Computed values

crystal & space group & theory & remark & result & expt. \\
\hline
TaV$_4$Ru$_3$ & Im-3m & r2SCAN+rVV10 & - & net magnetic moment μ 0.0 μB/atom & - \\
RbRh$_2$P$_2$ & I4/mmm & r2SCAN+rVV10 & - & width of the hyperbolic energy window 0.28 eV; C* 10; lightness L* 65; a* 0.00; color coordinate b* -10; lowest plasma energy ħω_p over all polarisations 1.10 eV & - \\
KCl$_4$ & I4$_1$/amd & r2SCAN+rVV10 & - & calculated energy gap 0.0 eV & - \\
Ca$_{13}$Mg$_8$Te$_7$O$_{42}$ & R3 & r2SCAN, for one domain at 0 K & - & absolute c-axis piezoelectric strain coefficient d$_{33}$ 13.7 pC/N & - \\
HfTiRu2 & P4/mmm & PBEsol, harmonic & - & PBEsol frequency of the lowest zone-center optical mode (imaginary given as negative) 120 cm⁻¹; ω$_{max}$(Γ) (PBEsol, no NAC) 328 cm⁻¹; min ω$_{ph}$(q) over cell-doubling q (PBEsol, < 0 if imaginary) 60 cm⁻¹; most negative phonon frequency (PBEsol, 0 if no imaginary modes) 0 cm⁻¹; highest phonon frequency calculated with PBEsol 328 cm⁻¹; mean vibrational frequency calculated with the PBEsol functional 184 cm⁻¹ & - \\
ZnSnO3 & R3m & hybrid DFT (HSE06) & - & atomic volume 13 Å³/atom & - \\
LiH & Fm-3m & r2SCAN+D4 & - & theoretical density 0.83 g/cc; energy relative to the most stable decomposition products -131 meV atom⁻¹ & density 0.78 g/cm³ (cubic, 298 K) \\
KNaTe & Pnma & hybrid DFT (HSE06) & - & calculated energy gap 2.8 eV & - \\
CsMgBr3 & P63/mmc, hexagonal & DFT-LDA & - & heat of formation -1.7 eV/atom & - \\
PdTl & P63/mmc & DFT (r2SCAN) & - & net magnetic moment μ 0.0 μB/atom & - \\
Rh$_2$TiSn & Fm-3m & DFT (r2SCAN) & the magnetic order is undecided & max. atomic moment 0.35 μ_B; saturation magnetisation μ_0M_s 0.18 T; absolute DOS spin polarization at E$_F$ 2 %; FM stabilisation energy against the most favourable competing order 2.9 meV per magnetic atom & - \\
KBa$_2$Au$_3$ & P-3m1 & DFT (r2SCAN) & - & net magnetic moment μ 0.0 μB/atom & - \\
Cs$_2$LiGaAs$_2$ & Pmm2 & DFT (r2SCAN) & - & theoretical density 4.29 g/cc; energy relative to the most stable decomposition products 87 meV atom⁻¹; cohesive energy of the solid 2.53 eV/atom & - \\
PdAgAl$_4$ & P4/mmm & DFT (r2SCAN) & - & heat of formation -0.3 eV/atom & - \\
NbOCl$_2$ & C2 & r2SCAN+D4 & - & atomic volume 21 Å³/atom & - \\
LiMnP & R-3m & DFT (r2SCAN) & - & theoretical density 3.14 g/cc; energy relative to the most stable decomposition products 25 meV atom⁻¹; cohesive energy of the solid 3.47 eV/atom & LiMnP (LiMnP type, P4/nmm): density 3.05 g/cm³ (measured density) \\
LiSrGaN$_2$ & P2$_1$/c & r2SCAN+rVV10 & - & theoretical density 4.94 g/cc; energy relative to the most stable decomposition products 12 meV atom⁻¹; cohesive energy of the solid 4.03 eV/atom & LiSrGaN2 (monoclinic): density 4.914 g/cm³ (173 K, calculated from X-ray cell) \\
LuFe2Si2 & I4/mmm & DFT (PBEsol) & the magnetic order is undecided & max. atomic moment 0.29 μ_B; saturation magnetisation μ_0M_s 0.00 T; absolute DOS spin polarization at E$_F$ 0.0 %; FM stabilisation energy against the most favourable competing order -1 meV per magnetic atom & - \\
Bi$_2$InSe$_4$I & R3m & r2SCAN+rVV10 & - & theoretical density 6.42 g/cc; cohesive energy of the solid 3.00 eV/atom & - \\
BeP$_2$O$_6$ & Cc & r2SCAN+rVV10 & without LO-TO splitting & top zone-centre optical mode 1357 cm⁻¹ & - \\
Sb$_2$S$_3$ & P2$_1$/m & evGW0 from PBE & - & minimum direct band gap (evGW0) 1.67 eV & Sb2S3 (Pnma): smallest direct gap 1.72 eV (single crystal, direct, optical absorption) \\
KPdIO$_6$ & P312 & r2SCAN+rVV10 & - & atomic volume 15 Å³/atom & - \\
MgIrSn & F-43m & DFT (PBEsol) & - & heat of formation -0.3 eV/atom & - \\
Li$_4$Mg$_2$Al$_5$H$_5$ & R-3m & r2SCAN+rVV10 & - & heat of formation -0.2 eV/atom & - \\